GeSn₂S₄Se₂ (C2/m) was studied in HSE06+D3, where its mean bond length between the Ge site and its 6 nearest neighbours equals 2.510 Å. Within r²SCAN+rVV10, IrGeTe₄ (P2/m) is found to have a mean bond length between the Ge site and its 6 nearest neighbours of 2.826 Å. ordered GeSSe₀.₅Te₀.₅ (Cm) was studied in r²SCAN+rVV10, where its mean bond length between the Ge site and its 6 nearest neighbours equals 2.569 Å. Within DFT-PBEsol, Ge2Sn2S3Te (Cm) is found to have a mean bond length between the Ge site and its 6 nearest neighbours of 2.836 Å. ordered Ge₀.₅Sn₀.₅Se₀.₂₅Te₀.₇₅ (C2/m) was studied in DFT-r2SCAN, where its mean bond length between the Ge site and its 6 nearest neighbours equals 3.014 Å. Within DFT-PBEsol, ordered CaGe₂Se₁.₅S₁.₅ (P2/m) is found to have a mean bond length between the Ge site and its 6 nearest neighbours of 2.765 Å. Within DFT-PBEsol, In₂GeF₆ (C2/m) is found to have a mean bond length between the Ge site and its 6 nearest neighbours of 1.829 Å.